First-principles data

According to r²SCAN, MgHf4InC2 [P-6m2] has a Hf 5d PDOS at E<sub>F</sub> (states/eV/Hf atom) of 0.56, an In 5s PDOS at E<sub>F</sub> (states/eV/In atom) of 0.030, an In 5p PDOS at E<sub>F</sub> (states/eV/In atom) of 0.15 and a C 2p PDOS at E<sub>F</sub> (states/eV/C atom) of 0.067.
At the r²SCAN level, LiReO<sub>4</sub> [P-1] shows a C44 of 13.8 GPa, a C55 of 16.0 GPa, a C66 of 21.5 GPa, a C14 of 2.8 GPa, a C15 of -2.4 GPa and a C16 of 5.0 GPa.
At the r²SCAN level, Sc5MnRh6 [Immm] shows an average Bader charge of Sc of 1.57 e, an average Bader charge of Mn of 0.67 e and an average Bader charge of Rh of -1.42 e.
At the r2SCAN+rVV10 level, Sn<sub>4</sub>Sb<sub>3</sub> [R-3m] shows a plasma frequency of 5.72 eV, a r.m.s. Fermi speed of 10.6 ×10⁵ m/s, an electrical resistivity times electron MFP of 17.2 ×10⁻¹⁶ Ω m², a minimum unscreened plasma frequency of 4.42 eV, a maximum Drude plasma frequency of 6.26 eV and a best-axis ρλ of 14.8 ×10⁻¹⁶ Ω m².
According to r2SCAN+rVV10, YSnBi [Cmcm] has a nearest-neighbour spacing d(Sn–Sn) of 2.94 angstrom, a nearest-neighbour spacing d(Bi–Bi) of 3.15 angstrom and a shortest Y–Sn bond length of 3.23 angstrom.
According to r2SCAN+U+rVV10 shifted to the HSE06 gap, RbKFeBr<sub>4</sub> [P-1] has a refractive index at 589 nm for light polarized at 17° to b of 1.73, a refractive index nearly perpendicular to (100) at a wavelength of 589 nm of 1.75 and a refractive index at 589 nm at 15° to the c axis of 1.75.
According to r2SCAN+U shifted to the HSE06 gap, CoPO<sub>4</sub> [Pca2<sub>1</sub>] has a refractive index along the a axis at 589 nm of 1.83, a refractive index at 589 nm for light polarized along b of 1.85 and a real part of the refractive index for E ∥ c at 589 nm of 1.87.
At the r²SCAN level, BaNiZn [Pnma] shows a Ba 5p orbital occupancy per atom of 6.0, an occupied Ba 5p band centre relative to E<sub>F</sub> of -14.06 eV, a Ni 3d orbital occupancy per atom of 9.1, an occupied Ni 3d band centre relative to E<sub>F</sub> of -1.47 eV, a Zn 3d orbital occupancy per atom of 10 and an occupied Zn 3d band centre relative to E<sub>F</sub> of -7.19 eV.
According to r²SCAN, ThB<sub>6</sub> [Pm-3m] has a Th 6d orbital occupancy per atom of 2.0, an occupied Th 6d band centre relative to E<sub>F</sub> of -5.18 eV, a Th 5f orbital occupancy per atom of 0.8, an occupied Th 5f band centre relative to E<sub>F</sub> of -2.30 eV, a B 2p orbital occupancy per atom of 2.4 and an occupied B 2p band centre relative to E<sub>F</sub> of -6.34 eV.
At the r2SCAN+rVV10 level, CaY<sub>3</sub>Te<sub>4</sub> [Cmmm] shows an ε<sub>1</sub> at 633 nm of -0.08 and an ε<sub>2</sub> at 633 nm of 2.2.
At the r²SCAN level, stibiotantalite (TaSbO<sub>4</sub>) shows a Ta-site V<sub>zz</sub> of 24.0 ×10²¹ V/m², an EFG asymmetry parameter η at the Ta site of 0.17, an absolute value of the nuclear quadrupole coupling constant of tantalum of 1842 MHz, a maximum tantalum nuclear quadrupole resonance (NQR) frequency of 394 MHz, a Sb-site V<sub>zz</sub> of -34.1 ×10²¹ V/m² and an EFG asymmetry parameter η at the Sb site of 0.27.
According to r2SCAN+rVV10, BaLaAgSeS2 [Cmcm] has an atomic volume of 27.2 Å3/atom.
According to HSE, CuZrTe<sub>2</sub> [P2<sub>1</sub>/m] has a calculated band gap E<sub>g</sub> of 0.00 eV.
At the r²SCAN level, xenotime-type LaPO<sub>4</sub> shows a Pugh's ductility index (B/G) of 3.44, a v<sub>l</sub> of 6.05 km/s, a transverse sound velocity of 2.77 km/s, a mean sound speed of 3.12 km/s, a θ<sub>D</sub> of 387 K and a κ<sub>min</sub> of 1.1 W m⁻¹ K⁻¹.
According to r2SCAN+rVV10, C<sub>9</sub>H<sub>4</sub>MnN<sub>2</sub>O<sub>4</sub> [P2<sub>1</sub>/c] has a Mn 3d orbital occupancy per atom of 5.2, a mean energy of the filled manganese 3d states measured from the valence band edge of -1.96 eV, a C 2p orbital occupancy per atom of 2.3, a mean energy of the filled carbon 2p states measured from the valence band edge of -5.89 eV, an O 2p orbital occupancy per atom of 4.7 and a mean energy of the filled oxygen 2p states measured from the valence band edge of -4.67 eV.
According to r²SCAN, Au<sub>4</sub>SiBi [Cmcm] has a Si-site V<sub>zz</sub> of 2.49 ×10²¹ V/m², an EFG asymmetry parameter η at the Si site of 0.55, a Bi-site V<sub>zz</sub> of 10.2 ×10²¹ V/m², an EFG asymmetry parameter η at the Bi site of 0.99, an absolute value of the nuclear quadrupole coupling constant of bismuth of 104 MHz and a maximum bismuth nuclear quadrupole resonance (NQR) frequency of 15.9 MHz.
According to r²SCAN, La<sub>3</sub>Ni<sub>3</sub>Ru [C2/m] has a plasma frequency of 1.85 eV, a r.m.s. Fermi speed of 1.90 ×10⁵ m/s, an electrical resistivity times electron MFP of 30.3 ×10⁻¹⁶ Ω m², a minimum unscreened plasma frequency of 1.72 eV, a maximum Drude plasma frequency of 1.96 eV and a best-axis ρλ of 27.6 ×10⁻¹⁶ Ω m².
According to r²SCAN, RhPd<sub>12</sub>Au<sub>3</sub> [P4/mmm] has an atomic volume of 15.4 Å3/atom.
At the HSE level, CaRhO<sub>3</sub> [P6<sub>3</sub>22] shows a calculated band gap E<sub>g</sub> of 0.00 eV.
At the r2SCAN+rVV10 level, InSbTe<sub>3</sub> [R3m] shows an average Bader charge of In of 0.87 e, an average Bader charge of Sb of 0.60 e and an average Bader charge of Te of -0.49 e.
According to r2SCAN+rVV10, MgHgSe<sub>2</sub> [C2/m] has an average Bader charge of Mg of 1.67 e, an average Bader charge of Hg of 0.43 e and an average Bader charge of Se of -1.05 e.
At the r²SCAN level, HfCoNiPt [Pmmm] shows an atomic volume of 13.8 Å3/atom.
According to r2SCAN+U, MnP<sub>4</sub>O<sub>12</sub> [P2<sub>1</sub>/c] has an average Bader charge of Mn of 2.19 e, an average Bader charge of P of 3.89 e and an average Bader charge of O of -1.48 e.
At the r2SCAN+U shifted to the HSE06 gap level, ZnFeNpO6 [P-31c] shows a refractive index perpendicular to the c axis at 589 nm of 2.71 and a real part of the refractive index for E ∥ c at 589 nm of 2.56.